Computed values

| Crystal | Symmetry | Theory | me* [m₀] |
|---|---|---|---|
| KZnBr3·2H2O | P21/c | DFT-r2SCAN | 0.41 |
| BaCu2(PO4)2·H2O | P212121 | DFT-r2SCAN | 17.00 |
| cubic Ta2Ga2Cu3CaO12 | #201 | DFT-r2SCAN | 11.00 |
| monoclinic CoMgO2 | #11 | r2SCAN+U | 12.00 |